{"compound": "amorphous SiO2 with 4.1 OH per 100 Å² of surface", "system": "reaction O-H* + Ru(dmpd)2 → O-Ru(dmpd)* + Hdmpd (Ru(dmpd)2 = bis(2,4-dimethylpentadienyl)ruthenium) at a full inhibitor layer of acetic acid (bound by AcOH + OH* → C2H3O2* + H2O; 3.4 per nm²), 1.45 nm² cell, gas at 10 Pa", "method": "transition-state theory on optB88-vdW//r²SCAN+rVV10", "remark": "not checked against measurements; from a constrained structure, not a true saddle; one patch of a glass that a learned potential made; the slab has a lower form; with estimated vibrations", "log10 of the net rate per site in s⁻¹ at 150 °C, ignoring competing reactions": -6.5, "log10 of the net rate per site in s⁻¹ at 250 °C, ignoring competing reactions": -5.6, "log10 of the net rate per site in s⁻¹ at 350 °C, ignoring competing reactions": -4.9}
{"compound": "non-crystalline Si3N4 with 4.3 surface NH2 and 4.3 surface NH per square nanometer", "system": "reaction N-H* + Hf(NMe2)4 → N-Hf(NMe2)3* + HNMe2 (Hf(NMe2)4 = tetrakis(dimethylamido)hafnium) at a full inhibitor layer of CF3COOH (bound by CF3COOH + NH2* → C2O2F3* + NH3; 3.4 per nm²), 1.16 nm² cell, gas at 10 Pa", "method": "transition-state theory on HSE06-D3(BJ)//r²SCAN+rVV10", "remark": "not checked against measurements; its edge-sharing tetrahedra may be unusually reactive; one patch of a glass that a learned potential made; the slab has a lower form; with estimated vibrations", "log10 of the net rate per site in s⁻¹ at 150 °C, ignoring competing reactions": -19.5, "log10 of the net rate per site in s⁻¹ at 250 °C, ignoring competing reactions": -17.0, "log10 of the net rate per site in s⁻¹ at 350 °C, ignoring competing reactions": -15.3}